Within r2SCAN meta-GGA, Ta5NbC3 (space group Cm) is found to have an electronic DOS in a window of about ±0.4 eV centered on the Fermi energy of 0.258 states/eV per atom. Within rSCAN, HfTiC2 (space group R-3m) is found to have an electronic DOS in a window of about ±0.4 eV centered on the Fermi energy of 0.140 states/eV per atom. Within DFT (PBEsol), Ge2 Pd1 Pt1 (space group Pmc21, orthorhombic) is found to have an electronic DOS in a window of about ±0.4 eV centered on the Fermi energy of 0.283 states/eV per atom. A neutral Ti vacancy in TiPtSe4 (space group P-3m1) (24-atom cell) was studied in optB88-vdW, where its electronic DOS in a window of about ±0.4 eV centered on the Fermi energy equals 0.403 states/eV per atom. NbWS3Se (space group P3m1) was studied in r2SCAN meta-GGA (remark: doubtful), where its electronic DOS in a window of about ±0.4 eV centered on the Fermi energy equals 0.378 states/eV per atom. A neutral H interstitial in hcp Li (space group P63/mmc) (48-atom cell) was studied in DFT (PBE), where its electronic DOS in a window of about ±0.4 eV centered on the Fermi energy equals 0.431 states/eV per atom. Within r2SCAN meta-GGA, neutral Vac(As) in Al1 As1 Ga1 N1 (space group P3m1, trigonal) (cell size N_atoms = 36) is found to have an electronic DOS in a window of about ±0.4 eV centered on the Fermi energy of 0.097 states/eV per atom. Within r2SCAN meta-GGA, Ir1 Si1 Ta1 (space group Pnma, orthorhombic) is found to have an electronic DOS in a window of about ±0.4 eV centered on the Fermi energy of 0.268 states/eV per atom. Sb(Ge) (next to 1 Mo, 5 Si and 4 W) in Ge2 Mo1 Si4 W2 (space group Cm, monoclinic) (1/6 substitution) was studied in WC, where its electronic DOS in a window of about ±0.4 eV centered on the Fermi energy equals 0.199 states/eV per atom. Vanadium substituting for zirconium (next to 5 C and 1 N) in C1 N1 Ti1 Zr1 (space group P4mm, tetragonal) (25% V-doped) was studied in DFT (PBEsol), where its electronic DOS in a window of about ±0.4 eV centered on the Fermi energy equals 0.323 states/eV per atom. A neutral Si vacancy (site 6 of 6) in GeC3Si6 (space group Cm) (30-atom cell) was studied in PBE+D3, where its electronic DOS in a window of about ±0.4 eV centered on the Fermi energy equals 0.175 states/eV per atom. In substituting for Pd (next to 4 Li, 1 Mg, 3 Mn and 6 Pd) in Li2MgMnPd4 (space group R-3m) (25% In) was studied in RPBE, where its electronic DOS in a window of about ±0.4 eV centered on the Fermi energy equals 0.438 states/eV per atom, its electron spin polarization in an energy window around E_F equals -17.05 %, its total spin magnetic moment of the cell equals 3.931 μB and its highest spin moment of any atom equals 3.558 μB. Within PBE+rVV10L, Co1 Nb1 Ru5 Ta1 (space group Immm, orthorhombic) is found to have an electronic DOS in a window of about ±0.4 eV centered on the Fermi energy of 1.126 states/eV per atom. Within optB88-vdW, Hf1 N3 Zr2 (space group Immm, orthorhombic) is found to have an electronic DOS in a window of about ±0.4 eV centered on the Fermi energy of 0.319 states/eV per atom. Within DFT (PBE), a free-standing 2D crystal of S5 Sn2 Ta1 Te1 is found to have an electronic DOS in a window of about ±0.4 eV centered on the Fermi energy of 0.229 states/eV per atom. A neutral N vacancy in Ti2CN (space group R-3m) (28-atom cell) was studied in r2SCAN meta-GGA, where its electronic DOS in a window of about ±0.4 eV centered on the Fermi energy equals 0.291 states/eV per atom. Within optB88-vdW, neutral C(Si) in C2 Si1 Ta1 (space group R3m, rhombohedral) (cell size N_atoms = 28) is found to have an electronic DOS in a window of about ±0.4 eV centered on the Fermi energy of 0.362 states/eV per atom. Within SCAN, Al(Cr) in rutile CrO2 (space group P42/mnm, tetragonal) (1/8 substitution) is found to have an electronic DOS in a window of about ±0.4 eV centered on the Fermi energy of 0.263 states/eV per atom, an electron spin polarization in an energy window around E_F of 99.79 %, a total spin magnetic moment of the cell of 13 μB and a highest spin moment of any atom of 2.213 μB. ZrSnSe4 (space group P2/m) was studied in DFT (PBE), where its electronic DOS in a window of about ±0.4 eV centered on the Fermi energy equals 0.244 states/eV per atom. Pb(Zr) in Mo1 N2 Zr1 (space group P3m1, trigonal) (1/9 substitution) was studied in DFT (PBEsol), where its electronic DOS in a window of about ±0.4 eV centered on the Fermi energy equals 0.386 states/eV per atom. Neutral Vac(W) in Al1 C1 Nb1 W1 (space group P63mc, hexagonal) (cell size N_atoms = 32) was studied in DFT (PBE), where its electronic DOS in a window of about ±0.4 eV centered on the Fermi energy equals 0.373 states/eV per atom. Ag1 Au1 (space group R-3m, rhombohedral) was studied in r²SCAN+D4, where its electronic DOS in a window of about ±0.4 eV centered on the Fermi energy equals 0.260 states/eV per atom. Within DFT (PBEsol), neutral Vac(Al) (11-fold site) in Al3 Pt2 (space group P-3m1, trigonal) (biaxial ε_∥ = -0.8% on (0001), 30 atoms/cell) is found to have an electronic DOS in a window of about ±0.4 eV centered on the Fermi energy of 0.258 states/eV per atom. NbWSe2Te2 (space group P3m1) was studied in PBE+D3(BJ) (remark: doubtful: the average over energy may be far from the value at the Fermi level itself, and can even change the other way), where its electronic DOS in a window of about ±0.4 eV centered on the Fermi energy equals 0.458 states/eV per atom.